Computed values

Task: estimate the DFT-PBE result for CuAu-ordered Ga2AsP.
Answer: density ρ 4.581 g/cm³, average distance from each atom to its closest neighbor 2.420 angstrom, average distance from P to its 4 nearest neighbors 2.405 angstrom and average distance from As to its 4 nearest neighbors 2.465 angstrom

Task: estimate the DFT-PBE result for Li4Ge4Ta3NbO20 (space group No. 6).
Answer: density ρ 5.245 g/cm³, average distance from each atom to its closest neighbor 1.820 angstrom, a-axis length 7.652 angstrom, cell length b 6.788 angstrom, c-axis lattice parameter 7.765 angstrom and interaxial angle β in the conventional cell 90.00 degrees

Q: What does DFT-PBE give for the Y-Cu-Au compound Y2CuAu (space group No. 225)?
A: The density ρ is 8.136 g/cm³, the average distance from each atom to its closest neighbor is 3.074 angstrom, the a-axis length is 7.100 angstrom, the average distance from Cu to its 8 nearest neighbors is 3.074 angstrom and the average distance from Au to its 8 nearest neighbors is 3.074 angstrom.

Task: estimate the DFT (r2SCAN) result for Ta3Nb4VC2N6 (space group No. 8).
Answer: density ρ 10.40 g/cm³, average distance from each atom to its closest neighbor 2.183 angstrom, a-axis length 16.34 angstrom, cell length b 2.952 angstrom, c-axis lattice parameter 7.643 angstrom and interaxial angle β in the conventional cell 111.6 degrees